Simulation summary

Compound  Case  Theory  Remark  Result
amorphous InGaZnO4  In atom (neighbours O at 2.09, 2.17, 2.19, 2.20 and 2.20 Å; nearest metal Zn at 2.89 Å; 2.5 Å from the defect) at an O vacancy (charge +2; the missing O was bonded to 2 In and 1 Ga; nearest metals Ga at 2.4 Å, In at 2.5 Å, In at 2.5 Å, Ga at 3.0 Å and Zn at 3.1 Å)  HSE06 on r2SCAN geometries  such values missed their lab check, which had only other elements; a learned potential made the glass  ¹¹⁵In quadrupolar coupling constant C_Q 289 MHz; quadrupolar asymmetry parameter ηQ 0.49
indium gallium oxide (amorphous, 2 In per 1 Ga)  In atom (bonded to 5 O at 2.08 to 2.27 Å), defect-free, melt-quenched sample 1  r2SCAN with semicore states  such values missed their lab check, which had only other elements; a learned potential made the glass  ¹¹⁵In quadrupolar coupling constant C_Q 216 MHz
non-crystalline In–Ga–Zn oxide with [In]:[Ga]:[Zn] = 2:1:1  In atom (bonded to 5 O at 2.03 to 2.47 Å), defect-free, melt-quenched sample 1  LAK on r2SCAN geometries  such values missed their lab check, which had only other elements; a learned potential made the glass  ¹¹⁵In quadrupolar coupling constant C_Q -312 MHz
amorphous In2O3  In atom (bonded to 6 O at 2.07 to 2.34 Å) (the lower in coupling of 2 such), defect-free, melt-quenched sample 1  r2SCAN  such values missed their lab check, which had only other elements; a learned potential made the glass  ¹¹⁵In quadrupolar coupling constant C_Q -142 MHz; quadrupolar asymmetry parameter ηQ 0.33